Simulation summary

clean MgO(100) surface, ordered monolayer of the amine C8H19N (R-NH2 → RNH2*, R = octyl); BEEF-vdW on rev-vdW-DF2 geometries (remark: this kind of calculation missed its lab check); packing density with the lowest energy per molecule (out of 3.25, 3.79 and 4.55): 3.25 molecules/nm²
bare Cu(100), ordered monolayer of the amine C10H6F17N (R-NH2 → RNH2*, R = 1H,1H,2H,2H-perfluorodecyl); rev-vdW-DF2 (remark: this kind of calculation missed its lab check); packing density with the lowest energy per molecule (out of 2.25, 2.63 and 3.16): 2.25 molecules/nm²
bare α-Al2O3(0001) slab, ordered monolayer of the phosphonic acid C11H26NO3P (R-PO(OH)2 → RPO3H* + H*, R = 11-aminoundecyl, H* on a surface anion); optB88-vdW on rev-vdW-DF2 geometries (remark: this kind of calculation missed its lab check; at one density or more, protons moved, so the layer isn't quite the equation's product; at one density or more, includes a rearrangement of the surface); packing density with the lowest energy per molecule (out of 2.56, 3.41 and 5.11): 2.56 molecules/nm²
clean rutile SnO2(110) slab, ordered monolayer of the alcohol C8H18O (R-OH → RO* + H*, R = octyl, H* on a surface anion); BEEF-vdW on rev-vdW-DF2 geometries (remark: this kind of calculation missed its lab check; sensitive to the slab's thickness; at one density or more, protons moved, so the layer isn't quite the equation's product); packing density with the lowest energy per molecule (out of 2.33, 3.11 and 4.66): 2.33 molecules/nm²
bare monoclinic ZrO2(001) substrate, ordered monolayer of the amine C4H11N (R-NH2 → RNH2*, R = butyl); r²SCAN+rVV10 on rev-vdW-DF2 geometries (remark: this kind of calculation missed its lab check; at one density or more, includes a rearrangement of the surface); packing density with the lowest energy per molecule (out of 2.48 and 3.73): 2.48 molecules/nm²
4H-SiC(0001), with one OH on each top Si atom, ordered monolayer of the aminosilane C10H16F9NSi (O-H* + R-SiMe2(NMe2) → O-SiMe2R* + HNMe2, R = 1H,1H,2H,2H-perfluorohexyl); rev-vdW-DF2 (remark: this kind of calculation missed its lab check; on the hexagonally stacked one of this polytype's two terraces); packing density with the lowest energy per molecule (out of 2.04, 2.44 and 3.05): 2.04 molecules/nm²
pristine Ti(0001), ordered monolayer of the amine C4H11N (R-NH2 → RNH2*, R = butyl); optB88-vdW on rev-vdW-DF2 geometries (remark: this kind of calculation missed its lab check; r2SCAN+rVV10's magnetism here may be an artefact; at one density or more, without spin, though the layer may be magnetic); packing density with the lowest energy per molecule (out of 3.85, 4.49 and 5.39): 3.85 molecules/nm²
bare Rh(111), ordered monolayer of the phosphonic acid C4H11O3P (R-PO(OH)2 → RPO3H* + ½ H2, R = butyl); r²SCAN+rVV10 on rev-vdW-DF2 geometries (remark: this kind of calculation missed its lab check); packing density with the lowest energy per molecule (out of 3.22, 4.02 and 4.6): 3.22 molecules/nm²